DFT results

Formula  Symmetry  Theory  Result
RbY3Te4  P63/mmc  PBEsol  V/N 31.7 A^3/atom
columbite-type magnesium niobate  -  strained cells' levels (r²SCAN, without spin-orbit coupling)  conduction-band deformation potential 0.9 eV
Li3Cr2VO6  C2/m, no. 12  r²SCAN+U  phonon mean free path at 50% cumulative lattice thermal conductivity at 300 K (BTE, r2SCAN+U) 19.8 nm; 4-phonon to total scattering rate ratio τ_4ph⁻¹/τ_tot⁻¹ for heat-carrying modes (phonon BTE, r2SCAN+U, 300 K) 11.3 %
Sr3LaFe2Ta2O12  P1, no. 1  r2SCAN  calculated band gap 0.00 eV